Calculated properties

## rocksalt tin(II) selenide
r2SCAN+rVV10 results
E − E(Cmcm): 21.79 meV atom⁻¹

## orthorhombic molybdic oxide
LDA results
E − E(Cmcm): -9.40 meV atom⁻¹

## HCrO2 [Pnma, no. 62]
PBEsol results
remark: doubtful: it includes the strain energy of another functional's geometry
E − E(Cmcm): -21.25 meV atom⁻¹

## YSi [Pm-3m]
PBEsol results
remark: doubtful: it includes the strain energy of another functional's geometry
E − E(Cmcm): 443.7 meV atom⁻¹

## rocksalt stannous sulfide
r2SCAN results
remark: doubtful: it includes the strain energy of another functional's geometry
E − E(Cmcm): 57.16 meV atom⁻¹

## elemental silicon-III
LDA results
E − E(Cmcm): 23.50 meV atom⁻¹

## B1 lead monoselenide, input structure in space group R3m
LDA results
E − E(Cmcm): -52.77 meV atom⁻¹

## thallous iodide [P63/mmc, no. 194]
rev-vdW-DF2 results
E − E(Cmcm): 104.5 meV atom⁻¹

## GeS [P63/mmc]
LDA results
remark: doubtful: it includes the strain energy of another functional's geometry
E − E(Cmcm): 92.16 meV atom⁻¹

## cubic perovskite calcium titanium trioxide, optimized from a Cmmm geometry
SevenNet-l3i5 (machine-learned potential) results
E − E(Cmcm): 51.94 meV atom⁻¹

## Co2FeAl [Cmmm, no. 65]
LDA results
remark: doubtful: it includes the strain energy of another functional's geometry
E − E(Cmcm): 13.99 meV atom⁻¹

## SrHfO3 [P4/mbm]
PBEsol results
E − E(Cmcm): 9.78 meV atom⁻¹

## T2-phase sodium metaniobate
MACE-MPA-0 (machine-learned potential) results
E − E(Cmcm): 4.55 meV atom⁻¹

## gold dioxide [Fd-3m, no. 227]
SevenNet-0 (machine-learned potential) results
remark: doubtful: it includes the strain energy of another functional's geometry
E − E(Cmcm): 34.78 meV atom⁻¹

## ZrH4 [C2/c, no. 15]
PET-OMat-S (machine-learned potential) results
remark: doubtful: it includes the strain energy of another functional's geometry
E − E(Cmcm): 746.1 meV atom⁻¹